Computed values

We ran r2SCAN on Y2Fe2C2H (Pmmm) and found that its formation energy per atom is -0.31 eV per atom.
We ran r2SCAN+U on CoIrO3 (P-421m) and found that its formation energy per atom is -1.07 eV per atom.
We ran r2SCAN on monoclinic Zn5PdCo4 (P21) and found that its formation energy per atom is -0.10 eV per atom.
When orthorhombic MnCH3PO3·H2O (Pnma) is calculated with r2SCAN+rVV10, the formation energy per atom is -1.29 eV per atom.
When hexagonal GaIr2Fe6Ge3 (P-6m2) is calculated with r2SCAN, the formation energy per atom is -0.03 eV per atom.
We ran r2SCAN on trigonal AlZn2Ni (P3m1) and found that its formation energy per atom is -0.28 eV per atom.
When Ru2Ge (Pnma) is calculated with r2SCAN, the formation energy per atom is -0.08 eV per atom.
When tetragonal RuTiO4 (I41/a) is calculated with r2SCAN+U, the formation energy per atom is -2.25 eV per atom.
When orthorhombic NbP2Se7 (Pbam) is calculated with r2SCAN+rVV10, the formation energy per atom is -0.36 eV per atom.
In experiments on Sc2O3 (Ia-3), the formation enthalpy is -1910.6 kJ/mol. We ran r2SCAN+U on cubic Sc2O3 and found that its formation energy per atom is -3.95 eV per atom.
When trigonal CuFe2Hf5 (P3m1) is calculated with r2SCAN, the formation energy per atom is -0.10 eV per atom.
When monoclinic Cu2Ge2O5 (P2/m) is calculated with r2SCAN, the formation energy per atom is -1.32 eV per atom.